First-principles data

compound	space group	functional	incompressibility [GPa]
ordered In2.5Ga0.5S4	I-4	MACE-MPA-0 (machine-learned potential)	41
ScAgGe2	P4/nmm	PET-MAD-S 1.6 (machine-learned potential)	89